With CCSD(T)//ωB97X-D3(BJ), we obtain for the gas-phase formation of Ti(OH)3Cl and HCl from Ti(OH)2Cl2 and H2O by protonolysis (remark: the same calculation in ωB97M-V missed its lab check on activation energies; its basis overbinds saddles with such heavy atoms, so the barrier is probably too low) a ΔH‡ (298 K, singlet path, vs. separated reactants) of 29.2 kJ/mol. With PBE0-D3(BJ)//ωB97X-D3(BJ), we obtain for the gas-phase abstraction Ta((CH3)3CN)(N(CH3)2)3 + OH → Ta(CH3C(CH2)(CH3)N)(N(CH3)2)3 + H2O (remark: the same calculation in ωB97M-V missed its lab check on activation energies) an activation enthalpy ΔH‡ at 298 K for the doublet pathway from isolated reactants of -25.2 kJ/mol. Calculations on TiH2F2 + SiH4 → TiH3F + SiH3F (gas-phase ligand exchange) with PW6B95-D3(BJ)//ωB97X-D3(BJ) (remark: not checked against measurements; the saddle lies below the separated products) yield a ΔH‡ (298 K, singlet path, vs. separated reactants) of 78.9 kJ/mol. With ωB97M-V//ωB97X-D3(BJ), we obtain for the gas-phase ligand exchange Cu(P(CH3)3)(acac) + AlCl3 → Cu(P(CH3)3)Cl + Al(acac)Cl2 (acac: acetylacetonate) (remark: not checked against measurements; a lower saddle may exist) a ΔH‡ (298 K, singlet path, vs. separated reactants) of -170.4 kJ/mol. With PBE0-D3(BJ)//ωB97X-D3(BJ), we obtain for the gas-phase reaction WOF4 + HN(CH3)2 → WO(N(CH3)2)F3 + HF (remark: the same calculation in ωB97M-V missed its lab check on activation energies) a ΔH‡ (298 K, singlet path, vs. separated reactants) of 20.4 kJ/mol. Calculations on the protonolysis reaction HfI4 + CH3C(O)OH → Hf(CH3C(O)O)I3 + HI in the gas phase with PBE0-D3(BJ)//ωB97X-D3(BJ) (remark: the same calculation in ωB97M-V missed its lab check on activation energies) yield a ΔH‡ (298 K, singlet path, vs. separated reactants) of -1.5 kJ/mol. Calculations on the gas-phase abstraction Pt(CH3)2(cod) + Br → Pt(cyclo[CH2CH2CHCHCH2CHCHCH])(CH3)2 + HBr (cod: 1,5-cyclooctadiene) with r2SCAN-D4//ωB97X-D3(BJ) (remark: the same calculation in ωB97M-V missed its lab check on activation energies; the saddle lies below the separated products) yield an activation enthalpy ΔH‡ at 298 K for the doublet pathway from isolated reactants of -42.8 kJ/mol. With PBE0-D3(BJ)//ωB97X-D3(BJ), we obtain for the reaction of gaseous SiHCl3 with Si(CH3)3(N(CH3)2) to give SiCl3N(CH3)2 and SiH(CH3)3 (remark: not checked against measurements) a ΔH‡ (298 K, singlet path, vs. separated reactants) of 88.2 kJ/mol. Calculations on the gas-phase formation of W(PH2)Cl5 and HCl from WCl6 and PH3 by protonolysis with PW6B95-D3(BJ)//ωB97X-D3(BJ) (remark: the same calculation in ωB97M-V missed its lab check on activation energies) yield a ΔH‡ (298 K, singlet path, vs. separated reactants) of 118.3 kJ/mol. Calculations on the gas-phase protolysis Sn(CH3)4 + PH3 → Sn(CH3)3(PH2) + CH4 with PW6B95-D3(BJ)//ωB97X-D3(BJ) (remark: the same calculation in ωB97M-V missed its lab check on activation energies) yield a ΔH‡ (298 K, singlet path, vs. separated reactants) of 221.7 kJ/mol. Calculations on the gas-phase oxidative addition RhCp + HF → RhHCpF with CCSD(T)//ωB97X-D3(BJ) (remark: the same calculation in ωB97M-V missed its lab check on activation energies; its basis overbinds saddles with such heavy atoms, so the barrier is probably too low) yield a 298 K activation enthalpy for the triplet channel measured from the separated-reactant asymptote of 38.6 kJ/mol. With PW6B95-D3(BJ)//ωB97X-D3(BJ), we obtain for the gas-phase formation of Ta(CH3O)4I and CH3OH from Ta(CH3O)5 and HI by protonolysis (remark: the same calculation in ωB97M-V missed its lab check on activation energies; a lower saddle may exist) a ΔH‡ (298 K, singlet path, vs. separated reactants) of -19.6 kJ/mol.